First-principles data

Gd2ZnS2O14Te2 (P-1)
functional: r2SCAN shifted to the HSE06 gap
photon energy hν at the 1 per micron onset of direct absorption: 5.97 eV
calculated blueshift of the absorption onset from the bandgap: 0.19 eV
photon energy hν at the 10 per micron onset of direct absorption: 6.45 eV
direct contribution to the absorption coefficient at 589 nm: 0.00 per μm
theoretical maximum power conversion efficiency of a 0.5 μm thick solar cell from direct absorption: 0.0 %

AlFeBr6 (Cm)
functional: r2SCAN+U+rVV10 shifted to the HSE06 gap
photon energy hν at the 1 per micron onset of direct absorption: 2.88 eV
calculated blueshift of the absorption onset from the bandgap: 0.08 eV
photon energy hν at the 10 per micron onset of direct absorption: 3.04 eV
direct contribution to the absorption coefficient at 589 nm: 0.00 per μm
theoretical maximum power conversion efficiency of a 0.5 μm thick solar cell from direct absorption: 6.2 %

wurtzite ZnS
functional: r2SCAN shifted to the HSE06 gap
photon energy hν at the 1 per micron onset of direct absorption: 3.49 eV
calculated blueshift of the absorption onset from the bandgap: 0.04 eV
photon energy hν at the 10 per micron onset of direct absorption: 4.78 eV
direct contribution to the absorption coefficient at 589 nm: 0.00 per μm
theoretical maximum power conversion efficiency of a 0.5 μm thick solar cell from direct absorption: 1.3 %

Li2Fr3F5 (Fmm2)
functional: r2SCAN shifted to the HSE06 gap + SOC
photon energy hν at the 1 per micron onset of direct absorption: 7.02 eV
calculated blueshift of the absorption onset from the bandgap: 0.42 eV
photon energy hν at the 10 per micron onset of direct absorption: 8.11 eV
direct contribution to the absorption coefficient at 589 nm: 0.00 per μm
theoretical maximum power conversion efficiency of a 0.5 μm thick solar cell from direct absorption: 0.0 %

CsTiBr4 (C2/c)
functional: r2SCAN+U+rVV10 shifted to the HSE06 gap
photon energy hν at the 1 per micron onset of direct absorption: 3.14 eV
calculated blueshift of the absorption onset from the bandgap: 0.20 eV
photon energy hν at the 10 per micron onset of direct absorption: 3.82 eV
direct contribution to the absorption coefficient at 589 nm: 0.00 per μm
theoretical maximum power conversion efficiency of a 0.5 μm thick solar cell from direct absorption: 3.0 %

C10H8O4 (P-1)
functional: r2SCAN+rVV10 shifted to the HSE06 gap
photon energy hν at the 1 per micron onset of direct absorption: 3.53 eV
calculated blueshift of the absorption onset from the bandgap: 0.16 eV
photon energy hν at the 10 per micron onset of direct absorption: 3.71 eV
direct contribution to the absorption coefficient at 589 nm: 0.00 per μm
theoretical maximum power conversion efficiency of a 0.5 μm thick solar cell from direct absorption: 1.1 %

DyPbCsI6 (P312)
functional: r2SCAN+rVV10 shifted to the HSE06 gap
remark: 4f levels left out
photon energy hν at the 1 per micron onset of direct absorption: 4.01 eV
calculated blueshift of the absorption onset from the bandgap: 0.01 eV
photon energy hν at the 10 per micron onset of direct absorption: 4.08 eV
direct contribution to the absorption coefficient at 589 nm: 0.00 per μm
theoretical maximum power conversion efficiency of a 0.5 μm thick solar cell from direct absorption: 0.0 %

TlN2H6Br (C2/c)
functional: r2SCAN+rVV10 shifted to the HSE06 gap
photon energy hν at the 1 per micron onset of direct absorption: 4.49 eV
calculated blueshift of the absorption onset from the bandgap: 0.03 eV
photon energy hν at the 10 per micron onset of direct absorption: 4.60 eV
direct contribution to the absorption coefficient at 589 nm: 0.00 per μm
theoretical maximum power conversion efficiency of a 0.5 μm thick solar cell from direct absorption: 0.0 %

SnPbK2Cl6 (R3)
functional: r2SCAN shifted to the HSE06 gap + SOC
photon energy hν at the 1 per micron onset of direct absorption: 3.02 eV
calculated blueshift of the absorption onset from the bandgap: 0.02 eV
photon energy hν at the 10 per micron onset of direct absorption: 3.49 eV
direct contribution to the absorption coefficient at 589 nm: 0.00 per μm
theoretical maximum power conversion efficiency of a 0.5 μm thick solar cell from direct absorption: 4.0 %

KBrF2 (R-3m)
functional: r2SCAN shifted to the HSE06 gap
photon energy hν at the 1 per micron onset of direct absorption: 5.77 eV
calculated blueshift of the absorption onset from the bandgap: 1.46 eV
photon energy hν at the 10 per micron onset of direct absorption: 6.93 eV
direct contribution to the absorption coefficient at 589 nm: 0.00 per μm
theoretical maximum power conversion efficiency of a 0.5 μm thick solar cell from direct absorption: 0.0 %

Cr2GaTlO8 (P-3m1)
functional: r2SCAN shifted to the HSE06 gap
photon energy hν at the 1 per micron onset of direct absorption: 3.99 eV
calculated blueshift of the absorption onset from the bandgap: 0.10 eV
photon energy hν at the 10 per micron onset of direct absorption: 4.09 eV
direct contribution to the absorption coefficient at 589 nm: 0.00 per μm
theoretical maximum power conversion efficiency of a 0.5 μm thick solar cell from direct absorption: 0.0 %

WNbCa2N5 (Cmc21)
functional: r2SCAN shifted to the HSE06 gap
photon energy hν at the 1 per micron onset of direct absorption: 2.93 eV
calculated blueshift of the absorption onset from the bandgap: 0.17 eV
photon energy hν at the 10 per micron onset of direct absorption: 3.14 eV
direct contribution to the absorption coefficient at 589 nm: 0.00 per μm
theoretical maximum power conversion efficiency of a 0.5 μm thick solar cell from direct absorption: 4.9 %

Li3GaRh2O6 (C2/m)
functional: r2SCAN shifted to the HSE06 gap
photon energy hν at the 1 per micron onset of direct absorption: 3.91 eV
calculated blueshift of the absorption onset from the bandgap: 0.08 eV
photon energy hν at the 10 per micron onset of direct absorption: 4.18 eV
direct contribution to the absorption coefficient at 589 nm: 0.00 per μm
theoretical maximum power conversion efficiency of a 0.5 μm thick solar cell from direct absorption: 0.1 %

In2NaSbO6 (R3)
functional: r2SCAN shifted to the HSE06 gap
photon energy hν at the 1 per micron onset of direct absorption: 3.75 eV
calculated blueshift of the absorption onset from the bandgap: 0.55 eV
photon energy hν at the 10 per micron onset of direct absorption: 4.46 eV
direct contribution to the absorption coefficient at 589 nm: 0.00 per μm
theoretical maximum power conversion efficiency of a 0.5 μm thick solar cell from direct absorption: 0.9 %

C14H21NO (P21)
functional: r2SCAN+rVV10 shifted to the HSE06 gap
photon energy hν at the 1 per micron onset of direct absorption: 3.83 eV
calculated blueshift of the absorption onset from the bandgap: 0.01 eV
photon energy hν at the 10 per micron onset of direct absorption: 5.04 eV
direct contribution to the absorption coefficient at 589 nm: 0.00 per μm
theoretical maximum power conversion efficiency of a 0.5 μm thick solar cell from direct absorption: 0.2 %

Be2Li2RbH7 (Pnma)
functional: r2SCAN shifted to the HSE06 gap
photon energy hν at the 1 per micron onset of direct absorption: 5.85 eV
calculated blueshift of the absorption onset from the bandgap: 0.48 eV
photon energy hν at the 10 per micron onset of direct absorption: 6.40 eV
direct contribution to the absorption coefficient at 589 nm: 0.00 per μm
theoretical maximum power conversion efficiency of a 0.5 μm thick solar cell from direct absorption: 0.0 %